formula & functional & strain energy of magnet and cap [J/m²] \\
\hline
−2%-strained Pt/Co₃/Ru₁/Ag₁ multilayer & DFT (PBEsol) & 2.11 \\
−2%-strained Pt/Co₃/Rh₁/Zn₁ multilayer & DFT (PBEsol) & 1.97 \\